At the a collision-limit estimate on CCSD(T)//PBE0-D3(BJ) level, the gas-phase reaction [AlH2(NEtMe)]2 → 2 AlH2(NEtMe) (remark: not checked against measurements) shows a log10 of an upper bound on the high-pressure rate constant in s⁻¹ (200 °C) of -4.6, a log10 of an upper bound on the high-pressure rate constant in s⁻¹ (300 °C) of -0.1 and a log10 of an upper bound on the high-pressure rate constant in s⁻¹ (400 °C) of 3.0.